1. SnCd2Se2S2 in Fmm2: DFT (r2SCAN) CBM effective mass 0.21 m₀